{"formula": "Mg4PdZn", "sg": "C2/m", "case": "(100) surface, 10.0 Å film", "xc": "DFT-PBEsol", "work function φ [eV]": 2.68}
{"formula": "ordered Sn0.25Si0.25Ge0.5", "sg": "P3m1, #156", "xc": "DFT-PBEsol", "DOS within ~0.4 eV of EF [states/eV per atom]": 0.119, "largest normal-mode wavenumber at the simulation cell's Brillouin-zone center [cm-1]": 376.9, "alloy formation enthalpy from the P3m1 parent compounds SnSi3 and SnGe3 [meV per atom]": 6.737}